Simulation summary

compound & system & functional & effective coordination number of Be & mean bond length of Be [Å] & effective coordination number of Mg & mean bond length of Mg [Å] & effective coordination number of O & mean bond length of O [Å] \\
\hline
BeO, layered hexagonal, buckling suppressed by constraint, Mg dopant on 8.33% of cation sites & unstressed, disorder represented by a single Be$_{44}$Mg$_4$O$_{48}$ quasirandom cell & r2SCAN+rVV10 & 3.0 & 1.566 & 3.8 & 1.892 & 2.8 & 1.570 \\